First-principles data

Within ωB97M-V//r2SCAN+rVV10, the reaction Zr* + F* + NH3(g) → Zr(NH2)* + HF(g) at a top Zr atom (originally bonded to 6 F) on β-ZrF4(100) surface (1.54 nm² cell) (remark: not checked against measurements) is found to have a reaction energy of the ligand's uptake of 0.84 eV.

Within rev-vdW-DF2, SiHBr adsorbed on the (131) surface of C54-phase TiSi2 with mixed Si/Ti termination (lattice parameters a < b < c) (remark: this method missed its lab check; some starts fell apart, so it may be short-lived) is found to have a formation energy (against SiH4(g), HBr(g) and H2(g)) of -2.49 eV.

Within RPBE-D3//r2SCAN+rVV10, GeH4/chlorinated m-HfO2(-111) with 2.3 terminal + 6.9 bridging Cl nm⁻² (coverage 0.76 per nm², intact) (remark: not checked against measurements) is found to have an adsorption energy (negative if bound) of -0.22 eV.

An O atom (bonded to 2 Ga and 1 Zn; 2.50 Å from the defect) at an O vacancy holding one H (charge -1; as H on metal; the missing O was bonded to 2 Ga and 1 Zn; nearest metals Ga at 1.2 Å, Ga at 1.8 Å, Zn at 2.5 Å, Ga at 3.3 Å and Ga at 3.3 Å) in gallium zinc oxide (amorphous, 5 Ga per 1 Zn) was studied in DFT-r2SCAN (remark: such values missed their lab check; a learned potential made the glass; metals trap two of the electrons, and in HSE06 such forms are almost never as stable as charge +1; the sign means little, as η is near 1), where its quadrupole coupling C_Q of ¹⁷O equals 4.89 MHz and its field-gradient asymmetry η equals 0.99.

An H atom (neighbours Ga at 1.61 Å (which has 3 O), In at 1.92 Å (4 O); nearest O at 2.56 and 2.60 Å) at an O vacancy holding one H (charge +1; as H on metal; the missing O was bonded to 1 In, 2 Ga and 1 Zn; nearest metals Ga at 1.8 Å, Ga at 2.1 Å, In at 2.2 Å, Zn at 2.4 Å and Zn at 3.6 Å) in amorphous oxide with a metal composition of In:Ga:Zn = 1:2:1 was studied in HSE06 on r2SCAN geometries (remark: such values missed their lab check, which had only other elements; a learned potential made the glass), where its quadrupole coupling C_Q of ²H equals 0.080 MHz and its field-gradient asymmetry η equals 0.30.

Within ωB97X-D3(BJ), gaseous HfI4 (name: hafnium tetraiodide) is found to have a zero-point energy of 0.071 eV, a lowest harmonic wavenumber of 44 cm-1 and a highest harmonic wavenumber of 238 cm-1.

Within transition-state theory on HSE06-D3(BJ)//r2SCAN+rVV10, the reaction BCl3(g) + H* → BCl2* + HCl(g) (exchange with a surface group; the two bonds swap partners) at a surface Ge atom next to Ge on hydrogen-covered silicon (001) 2×1 surface (2.36 nm² cell) (remark: not checked against measurements) is found to have a log10 of the rate of crossing the barrier in s⁻¹ (from the gas at 1 Torr, per free site, 400 °C) of -5.7, a log10 of the rate of crossing the barrier in s⁻¹ (from the gas at 1 Torr, per free site, 600 °C) of -3.8, a log10 of the rate of crossing the barrier in s⁻¹ (from the gas at 1 Torr, per free site, 800 °C) of -2.5, a log10 of the rate of crossing the barrier in s⁻¹ (from the gas at 1 Torr, per free site, 1000 °C) of -1.6, a log10 of the rate constant of crossing the barrier in s⁻¹ (from the adsorbed state, 400 °C) of 2.4 and a log10 of the rate constant of crossing the barrier in s⁻¹ (from the adsorbed state, 600 °C) of 4.7.

polar o-phase (Pca21) HfO2 containing uncompensated O vacancies at a site concentration of 1.56% (stress-free, Hf32O63 cell, uniform polarization reversal with oxygen crossing the cation planes, through Pbcm) was studied in HSE06 on r2SCAN+rVV10 geometries, where its computed band gap (at the transition state) equals 3.14 eV.